Crystal	Symmetry	System	Functional	Remark	Maximum long-time d-shell magnetic moment in the paramagnetic phase [Bohr magnetons]	Largest instantaneous d-electron local moment [Bohr magnetons]
NiWO4	P2/c	-0.75% biaxial strain in the (010) plane	PBEsol+DMFT	not the ground state	1.848	1.893